wurtzite AlN [P63mc], Li on Al's site, charge -1, spin 1/2, about C3v symmetry, nucleus: Li with 4 N at 1.95 to 2.37 Å, part of the defect, 2.37 Å from the atom with the most spin
functional: DD-PBE0 on HSE06 geometries
isotropic ⁷Li hyperfine coupling a: -7.21 MHz
axial ⁷Li hyperfine coupling b (A∥ = a + 2b): 2.52 MHz
quadrupole coupling eQVzz/h of ⁷Li: -0.41 MHz
net spin on the atom (in its Voronoi cell): 0.018 electrons

interstitial Ag in OH-containing a-SiO₂ at one OH group per six Si, Fermi level at mid-gap
functional: r²SCAN
remark: not checked against measurements; the glass is a bond-switching model
most stable charge state: 1 e

hydrogen interstitial (H_i) in a-In-Al-Zn-O with In:Al:Zn = 3:1:2
functional: r²SCAN
remark: a learned potential made the glass; not checked against measurements; some of its traps are shallow in r2SCAN, and may ionise in a larger cell
standard deviation over sites of the energy as a hydroxyl beside two trapped electrons less that as a hydride (charge -1): 0.35 eV

intermetallic RuTi [Pm3̄m], fluorine diffusing interstitially, under 1 bar of F2, as if the solution stayed dilute and no compound formed
functional: PBEsol + harmonic transition-state theory on rescaled r²SCAN geometries and vibrations
remark: not checked against measurements
log10 of the permeability in atoms/(m s) (100 °C): -3.1
log10 of the permeability in atoms/(m s) (400 °C): 6.2
log10 of the permeability in atoms/(m s) (800 °C): 10.6